First-principles data

Task: estimate the HSE06 result for a random solid solution of Cd<sub>0.743</sub>Mg<sub>0.257</sub>Se [F-43m].
Answer: calculated E<sub>g</sub>^SOC 1.88 eV and calculated bowing parameter b of the energy gap 0.39 eV